Simulation summary

r2SCAN predicts that BaZnGe (space group No. 194) has a lowest plasma frequency of any direction of 1.06 eV, a highest plasma frequency of any direction of 2.12 eV, a plasma frequency along a of 2.12 eV, a plasma frequency along b of 2.12 eV, a plasma frequency along c of 1.06 eV and a root-mean-square Fermi velocity of 4.67 10⁵ m/s.